Computed values

Crystal, System, Method, Remark, Reaction energy of ligand uptake [eV]
ZnF2(110) facet, "reaction Zn* + F* + CF3COOH(g) → Zn(CF3COO)* + HF(g) at a top Zn atom (originally bonded to 5 F), surface area of 1.65 nm² per cell", ωB97M-V//r2SCAN+rVV10, not checked against measurements, -0.67
ScF3(100) surface at a six-coordinate site, "reaction Sc* + CO(g) → Sc(CO)* at a top Sc atom (originally bonded to 6 F), surface area of 1.62 nm² per cell", RPBE//r2SCAN+rVV10, not checked against measurements; a state may be metastable, 0.13
α-PdCl2(110), "reaction Pd(OH)* + Cl* + H2O(g) → Pd(OH)2* + HCl(g) at a top Pd atom (originally bonded to 4 Cl), 1.55 nm² cell", RPBE//r2SCAN+rVV10, not checked against measurements, 0.67
HfF4 (amorphous), "reaction HfH3* + F* + SiH4(g) → HfH4* + SiH3F(g) at a top Hf atom (originally bonded to 6 F), surface area of 1.39 nm² per cell", r2SCAN+rVV10, not checked against measurements; includes a rearrangement of the surface; one site of one small amorphous model, 0.97
β-ZrF4(100) plus one ZrF4 formula unit, "reaction Zr* + F* + SiH4(g) → ZrH* + SiH3F(g) at the added Zr atom (originally bonded to 6 F), surface area of 1.54 nm² per cell", ωB97M-V//r2SCAN+rVV10, not checked against measurements, 1.16
"fluorinated α-Al2O3(0001), with 15.3 F per nm²", "reaction Al* + F* + CH3SH(g) → Al(SCH3)* + HF(g) at a top Al atom (originally bonded to 3 O and 3 F), 1.37 nm² cell", RPBE//r2SCAN+rVV10, not checked against measurements, 1.97
bare bixbyite Y2O3(111), "reaction YCl3* + THF(g) → YCl3(THF)* at a top Y atom (originally bonded to 5 O), 1.94 nm² cell", HSE06-D3(BJ)//r2SCAN+rVV10, not checked against measurements; a state may be metastable, -0.35
LiF(100) facet, "reaction Li* + en(g) → Li(en)* (en = ethylenediamine) at a top Li atom (originally bonded to 5 F), surface area of 1.18 nm² per cell", HSE06-D3(BJ)//r2SCAN+rVV10, not checked against measurements, -0.83
α-AlF3(01-12) at its sixfold-coordinated site, "reaction Al* + F* + NH3(g) → Al(NH2)* + HF(g) at a top Al atom (originally bonded to 6 F), surface area of 1.92 nm² per cell", RPBE//r2SCAN+rVV10, not checked against measurements, 0.59
GaF3(01-12) surface at a six-coordinate site, "reaction Ga(acac)* + F* + Sn(acac)2(g) → Ga(acac)2* + SnF(acac)(g) at a top Ga atom (originally bonded to 6 F), surface area of 2.01 nm² per cell", HSE06-D3(BJ)//r2SCAN+rVV10, not checked against measurements; a state may be metastable, -0.47
InF3(01-12) facet, "reaction In(tfac)2* + F* + Htfac(g) → In(tfac)3* + HF(g) (tfac = trifluoroacetylacetonate) at a top In atom (originally bonded to 6 F), surface area of 1.17 nm² per cell", r2SCAN+rVV10, not checked against measurements; a state may be metastable; crowded by its periodic images, 0.90
bare CuO(111), "reaction CuCl2* + TMEDA(g) → CuCl2(TMEDA)* (TMEDA = tetramethylethylenediamine) at a top Cu atom (originally bonded to 3 O), 1.39 nm² cell", HSE06-D3(BJ)//r2SCAN+rVV10, not checked against measurements; a state may be metastable; another spin state is close in energy; r2SCAN+rVV10 distorts this crystal's cell, -0.63